First-principles data

crystal  symmetry  functional  result
Ca6Na2O7  P-3m1  r2SCAN  total magnetic moment per atom 0.00 μB per atom
Hg2Be2V2F13  P-1  r2SCAN+U  E_f -2.82 eV atom⁻¹
FeBa2O3  Immm  HSE06  calculated energy band gap 1.94 eV
Ir2EuGeAs  P4/nmm  r2SCAN  largest atom-resolved magnetic moment 6.79 μ_B; magnetic polarization J 0.00 T; unsigned degree of spin polarisation at EF 0.0 %; energy of the lowest non-ferromagnetic order relative to the ferromagnetic state -13 meV per magnetic atom